First-principles data

At the transition-state theory on r2SCAN+rVV10 (no better than guessing on published processes) level, the initial uptake of trichloro(cyclopentadienyl)hafnium after the inhibitor (dimethylamino)trimethylsilane (100 Pa; a full layer wherever it stays) on bare Cu(111) versus amorphous HfO2 with 6.7 OH per nm² (precursor at 10 Pa) (remark: this method missed its lab check on sticking probabilities; first steps on ideal surfaces, not a film's selectivity; one patch of a glass that a learned potential made; the limits are for a further step that takes 1 s or no time; this approach missed its lab check on selectivity; uptake on HfO2 is rough) shows a lower bound on the uptake rate on Cu(111) relative to that on HfO<sub>2</sub> at 150 °C, as log10 of 2.8, a lower bound on the uptake rate on Cu(111) relative to that on HfO<sub>2</sub> at 250 °C, as log10 of 0.0, an upper limit of log10 of the uptake rate on Cu(111) over that on HfO<sub>2</sub> at 150 °C of 5.7 and an upper limit of log10 of the uptake rate on Cu(111) over that on HfO<sub>2</sub> at 250 °C of 5.7.